{"formula": "Heusler GaTaNi₂", "case": "(111) surface plane, no spin", "xc": "r2SCAN+rVV10", "surface energy σ [J m⁻²]": 2.43}